Computed values

initially bare Si0.5Ge0.5(100), with buckled dimers (p(2×2)), after adsorbing 3.3 HCl per nm², surface area of 1.23 nm² per cell
functional: r²SCAN+rVV10
remark: from a provisional projection; one random arrangement of the alloy
average ICOHP of the H-Ge bonds for added H coordinated to 1 Ge: -6.10 eV
avg. H-Ge bond order from ICOBI, added H on 1 Ge: 0.94